DFT results

When the reaction Ru(MeCp)2(g) + 5/2 (CH3)3CNH2(g) → Ru(s) + 39/4 C2H4(g) + 5/2 HCN(g) is calculated with ωB97M(2) with measured sublimation enthalpies (remark: the same calculation in ωB97M-V missed its lab check), the reaction enthalpy at 298 K is 11.17 eV.
We ran ωB97M(2) with measured sublimation enthalpies on the reaction MoO2I2(g) + 3/2 N2H4(g) → Mo(s) + 3/2 N2(g) + 2 H2O(g) + 2 HI(g) (remark: the same calculation in ωB97M-V missed its lab check) and found that its reaction enthalpy at 298 K is -1.41 eV.